Computed values

With r²SCAN on a learned potential's geometries, we obtain for an additional N atom in a-TaC (ensemble average over cells) (remark: a learned potential made the glass; too high, as those sites weren't relaxed in DFT) a median energy of its other sites above the most stable of 3.56 eV.
Calculations on an additional Ar atom in a-Ta4N5 (ensemble average over cells) with r²SCAN on a learned potential's geometries (remark: a learned potential made the glass; too high, as those sites weren't relaxed in DFT) yield a median energy of its other sites above the most stable of 5.02 eV.